Computed values

At the PBEsol + spin-orbit coupling + Landauer transport level, N in bcc W (at the Σ13 (510)[001] STGB) (interstitial occupancy, solute areal density of 3.91×10¹⁴ cm⁻²) (remark: the same calculation in r2SCAN missed its lab check on pure metals' clean boundaries; the solute changed the boundary's structure; may not be converged) shows a ΔRA relative to the clean boundary of 0.677 fΩ m², a specific resistance of 1.62 fΩ m², a 1 − T̄ (T̄ = mean electron transmission probability) of 56.8 % and a Landauer–Büttiker conductance per unit area of 0.3509 ×10¹⁵ S/m².
At the r2SCAN + Landauer transport level, the Ni-doped Σ3 (110) twist grain boundary of bcc Mo (replacing Mo, 2.37 solute atoms per nm²) (remark: this method missed its lab check on pure metals' clean boundaries; may not be converged) shows a ΔRA relative to the clean boundary of 0.088 fΩ m², a specific resistance of 0.848 fΩ m², a 1 − T̄ (T̄ = mean electron transmission probability) of 49.5 % and a Landauer–Büttiker conductance per unit area of 0.5841 ×10¹⁵ S/m².
According to LAK + Landauer transport, Cl at the (10-13)[1-210] symmetric tilt grain boundary in hcp Ru (substituting for Ru, 2.25 solute atoms per nm²) (remark: the same calculation in r2SCAN missed its lab check on pure metals' clean boundaries; may not be converged) has a ΔRA relative to the clean boundary of 0.163 fΩ m², a specific resistance of 0.482 fΩ m², a 1 − T̄ (T̄ = mean electron transmission probability) of 45.9 % and a Landauer–Büttiker conductance per unit area of 0.9538 ×10¹⁵ S/m².
At the r2SCAN + Landauer transport level, Co at the Σ = 9 (114)[1-10] symmetric tilt grain boundary in fcc Rh (replacing Rh, 0.82 solute atoms per nm²) (remark: this method missed its lab check on pure metals' clean boundaries; what a magnetic solute adds depends strongly on the functional; may not be converged) shows a ΔRA relative to the clean boundary of 0.021 fΩ m², a specific resistance of 0.430 fΩ m², a 1 − T̄ (T̄ = mean electron transmission probability) of 50.5 % and a Landauer–Büttiker conductance per unit area of 1.175 ×10¹⁵ S/m².